Simulation summary

1. MgHg2Te3 (space group I-4m2): GGA-PBEsol E_f -0.36 eV atom⁻¹
2. Sc5InN6 (space group Cmmm): PET-MAD-S 1.6 (machine-learned potential) E_f -1.84 eV atom⁻¹
3. Ti4MoWNi2Si8 (space group Cm): GGA-PBE E_f -0.42 eV atom⁻¹
4. W2Cr2PN3 (space group P3m1): GGA-PBE E_f -0.26 eV atom⁻¹
5. AlCu (space group P-6m2): rSCAN (remark: doubtful: it includes the strain energy of another functional's geometry) E_f -0.13 eV atom⁻¹; vs experimental value: AlCu (η2, C2/m): formation enthalpy = -39.9 kJ/mol
6. Nb5S8 (space group C2/m): PBE+D3(BJ) E_f -1.26 eV atom⁻¹
7. Al4P3As (space group R3m): GGA-PBE E_f -0.59 eV atom⁻¹
8. Sb4Se3TeS2 (space group Cm): PBE+D3(BJ) E_f -0.27 eV atom⁻¹